Simulation summary

Formula, Case, Theory, Rise of the C (at 3.43 fs) [Å], Rise of the C (at 6.77 fs) [Å], Rise of the C (at 10.79 fs) [Å], Rise of the C (at 14.86 fs) [Å], Rise of the C (at 20.75 fs) [Å], Rise of the C (at 27.84 fs) [Å]
freely suspended single-layer graphene, "recoil ejection of C from the surface, 25° off-normal (outward) kick at a random open azimuth to the topmost C with 3 C-C bonds to the surface, 22.07 eV, one trajectory, 3.91 nm² cell, 0 K", r²SCAN molecular dynamics, 0.57, 1.08, 1.58, 2.01, 2.52, 3.02